Gd2BeSi3 (Fmmm) by DFT (r2SCAN) => atomic volume 18.3 Å3/atom
ordered Sn0.5Ge0.5O2 (P2_1/c) by hybrid DFT (HSE06) => calculated energy gap 3.14 eV
hafnium nitride Hf5N4 (R-3m), neutral N vacancy (V_{N}) by DFT (r2SCAN) => change in total cell magnetization due to one vacancy 0.00 μB
lanthanum iridium oxide La3IrO7 (Cmcm) by DFT (r2SCAN) => net magnetic moment μ 0.00 Bohr magnetons per atom